SnO2 (space group P42/mnm, #136), rutile-type, [001] shear of (010) planes, otherwise stress-free
functional: DFT-r2SCAN
small-strain shear modulus: 99 GPa